First-principles data

[BEEF-vdW on rev-vdW-DF2 geometries] pristine GaN(101̄0), ordered monolayer of the carboxylic acid C12H25NO2 (R-COOH → RCOO* + H*, R = 11-aminoundecyl, H* on a surface anion) (remark: this kind of calculation missed its lab check): surface coverage that minimizes the energy per molecule (out of 2.43, 3.04 and 4.06) = 3.04 molecules/nm²
[transition-state theory on RPBE//r2SCAN+rVV10] AlN(10-10), with one NH2 on each top Al and one H on each top N, reaction N-H* + ZrCl4 → N-ZrCl3* + HCl (first ligand exchange), 0.93 nm² cell (remark: r2SCAN+rVV10 missed its lab check on barriers; other bonds change too; the products lie above the transition state; this method's largest rise lies between other states): decimal log of the rate constant in s⁻¹ for passing the barrier from an intermediate at 100 °C = 7.2, decimal log of the rate constant in s⁻¹ for passing the barrier from an intermediate at 200 °C = 8.3, decimal log of the rate constant in s⁻¹ for passing the barrier from an intermediate at 300 °C = 9.0, decimal log of the rate constant in s⁻¹ for passing the barrier from an intermediate at 400 °C = 9.5
[HSE06 on r2SCAN geometries] amorphous In-Ga-Zn oxide (In:Ga:Zn = 3:2:1), In atom (bonded to 6 O at 2.08 to 2.65 Å), defect-free, quenched sample 6 (remark: such values missed their lab check, which had only other elements; a learned potential made the glass; the sign means little, as η is near 1): ¹¹⁵In quadrupolar coupling constant C_Q = 145 MHz
[r²SCAN] SiC in F-43m, in biaxial tension in (110), equal strains in the plane, free along its normal: average in-plane true stress at 0.8% biaxial strain = 4.59 GPa, average in-plane true stress at 2% biaxial strain = 11.0 GPa, average in-plane true stress at 4% biaxial strain = 20.4 GPa, average in-plane true stress at 6% biaxial strain = 28.2 GPa, average in-plane true stress at 8% biaxial strain = 34.5 GPa, average in-plane true stress at 10% biaxial strain = 39.4 GPa
[r²SCAN] tetragonal TaAl₃ in I4/mmm, D0_22, constant P = 4 GPa, tension ∥ [100], other stress components relaxed, stress and strain relative to the hydrostatically compressed cell: separation of the tantalum–aluminum neighbours most extended by the load at 12.5% applied tensile strain = 3.003 Å
[CCSD(T)//ωB97X-D3(BJ)] insertion IrCl(CO)₃(g) + SiF₂(g) → Ir(SiClF₂)(CO)₃(g) (remark: the same calculation in ωB97M-V missed its lab check on transition metals' reaction enthalpies): reaction enthalpy ΔHr (298 K) = -213.0 kJ/mol
[r2SCAN+rVV10//rev-vdW-DF2] reaction NiCp(NO)(g) + 23/2 O3(g) → Ni(s) + 5 CO2(g) + 1/2 N2(g) + 23/2 O2(g) + 5/2 H2O(g) (remark: this method missed its lab check, putting depositions too far uphill): ΔE_elec of reaction = -47.10 eV, ΔG_rxn (200 °C, each gas at 1 bar) = -51.68 eV, ΔG_rxn (300 °C, each gas at 1 bar) = -52.68 eV, ΔG_rxn (400 °C, each gas at 1 bar) = -53.66 eV
[rev-vdW-DF2//r2SCAN+rVV10] otherwise H-covered Ge(001)-2×1, reaction Si2H6(g) → SiH3* + SiH3* (dissociative adsorption; SiH3 goes to the Ge atom and SiH3 to the Sn atom) at neighbouring atoms of two dimers in one row (bare Ge and bare Sn), 2.56 nm² cell (remark: not checked against measurements): E_ads of the unreacted molecule (negative = bound) = -0.40 eV, reaction energy from separated reactants to product = -1.59 eV
[rev-vdW-DF2//r2SCAN+rVV10] GaF3(01-12) at its fivefold site, reaction GaBr2* + F* + SiBr4(g) → GaBr3* + SiFBr3(g) at a top Ga atom (originally bonded to 5 F), 2.01 nm² cell (remark: not checked against measurements; a state may be metastable): energy of reaction for ligand uptake = 0.05 eV
[HISS] regular Si-Si bond with added H and F near the interface of SiO2 on Si(001) (model 2), 1.9 angstroms inside the silicon from interface 1 (remark: one site in one model; shallow levels aren't counted): q for all EF within the Si band gap = 0.00 e
[r²SCAN] non-crystalline In–Ga–Zn oxide with [In]:[Ga]:[Zn] = 1:2:1, O atom (bonded to 3 In and 1 Ga; 3.10 Å from the defect) at an O vacancy holding one H (charge +1; as H on metal; the missing O was bonded to 1 In and 2 Ga; nearest metals Ga at 1.6 Å, Ga at 2.8 Å, In at 2.8 Å, In at 2.9 Å and Zn at 3.2 Å) (remark: not checked against measurements; a learned potential made the glass; without the cell's charged background, about 0.2 eV higher per unit of positive charge; with the core hole its sign may differ): O 1s binding energy shift in the initial-state approximation, relative to the O mean in the pristine film = 0.05 eV, defect-induced initial-state shift in the O 1s binding energy of the same atom = 0.04 eV
[rev-vdW-DF2] Al(CH₃)ClI* → Al(CH₃)Cl* + I* step on the (001) face of Al/Cu-terminated η2-CuAl, indexed with b < c < a (remark: this method puts whole depositions too far uphill): reaction energy relative to isolated adsorbed species, without coadsorbate interactions = 0.05 eV